r2SCAN+rVV10 predicts that dithallium pentasulfide (No. 19) has a formation energy per atom of -0.2 eV/atom.

r2SCAN gives AuAc (No. 63) (spin polarization neglected) a formation energy per atom of -0.9 eV/atom.

r2SCAN predicts that NbHf₅Si₄ (No. 83) has a formation energy per atom of -0.8 eV/atom.

r2SCAN predicts that Pt₁₅MgSi₈ (No. 119) has a formation energy per atom of -0.7 eV/atom.

r2SCAN gives Cu₄MgNd (No. 216) a formation energy per atom of -0.2 eV/atom.

r2SCAN gives Re₂NbTi (No. 225) a formation energy per atom of -0.4 eV/atom.

r2SCAN predicts that ZrAgRbTe₃ (No. 11) has a formation energy per atom of -1.0 eV/atom.

r2SCAN predicts that AlCu₅ (No. 189) has a formation energy per atom of -0.1 eV/atom.

r2SCAN predicts that HfPtAl (P-62m) has a formation energy per atom of -1.1 eV/atom.

r2SCAN predicts that Al₂ScGe (No. 139) has a formation energy per atom of -0.4 eV/atom.

r2SCAN+rVV10 predicts that Sc₅Se₇ (No. 12) has a formation energy per atom of -1.9 eV/atom.

r2SCAN gives SnLi₂TeO₆ (No. 34) a formation energy per atom of -1.7 eV/atom.

r2SCAN predicts that In₇TlAg₅ (No. 44) has a formation energy per atom of 0.0 eV/atom.

r2SCAN gives In3GaP4 (I-42m) a formation energy per atom of -0.4 eV/atom.

r2SCAN+U predicts that SrMg7Ni16O32 (I-42m) has a formation energy per atom of -1.5 eV/atom.

r2SCAN gives KInAl2Te4 (I422) a formation energy per atom of -0.7 eV/atom.